Computed values

PBE+D3(BJ) gives Sn1 Te8 Ti2 Zr1 (#10) a lowest zone-centre optic mode frequency (negative when imaginary) of 37.70 cm^-1.
MACE-MPA-0 (machine-learned potential) gives ZrTi2NbN4 (R3m) a lowest zone-centre optic mode frequency (negative when imaginary) of 98.93 cm^-1.
bond-order (force field) predicts that CdZn4Te5 (R3m) has a lowest zone-centre optic mode frequency (negative when imaginary) of 32.39 cm^-1.
DFT-PBE gives RuIrNiCu (Pmm2) a lowest zone-centre optic mode frequency (negative when imaginary) of 114.8 cm^-1.
DFT-PBE predicts that Ag1 Al1 S1 Se1 (#9) has a lowest zone-centre optic mode frequency (negative when imaginary) of 33.07 cm^-1.
PET-OMAD-S (machine-learned potential) predicts that Ga1 In1 S3 (#9) has a lowest zone-centre optic mode frequency (negative when imaginary) of 52.74 cm^-1.
DFT-PBEsol gives Ag1 Li1 Ta2 Te6 (#12) a lowest zone-centre optic mode frequency (negative when imaginary) of -45.12 cm^-1.
PET-OMat-S+D3(BJ) (machine-learned potential) predicts that ordered HfNCl0.5Br0.5 (#160) has a lowest zone-centre optic mode frequency (negative when imaginary) of 87.00 cm^-1.
DFT-PBEsol predicts that Ga6 La2 Mn1 (#225) has a lowest zone-centre optic mode frequency (negative when imaginary) of 89.73 cm^-1.
DFT-PBE predicts that CrMnB8 (C2/m) has a lowest zone-centre optic mode frequency (negative when imaginary) of -180.9 cm^-1.
DFT (LDA) gives C8 Rb1 (#191) a lowest zone-centre optic mode frequency (negative when imaginary) of 59.52 cm^-1.
PET-OMat-S (machine-learned potential) gives C3 Hf1 Ta2 (#63) a lowest zone-centre optic mode frequency (negative when imaginary) of 132.4 cm^-1.